Simulation summary

According to DFT (PBE), HfMgZn4 [Pmma] (-0.75% biaxial strain in the (001) plane) has a mean atomic volume of 16.4 Å³ per atom. At the MS2 level, a sheet of GaSe (on the lattice of GaTe) shows a theoretical energy gap of 0.87 eV. According to PBE+D3(BJ), SnTiS4 [P-3m1] (+2.4% biaxial strain parallel to (0001), zero out-of-plane strain) has a strain energy of 11.35 meV/atom and a half-trace of the in-plane stress tensor (compression negative) of 3.693 GPa. At the PET-OMAD-S (machine-learned potential) level, Hg3PbSeTe3 [P4/mmm] (at 3 GPa) shows a mean atomic volume of 26.2 Å³ per atom.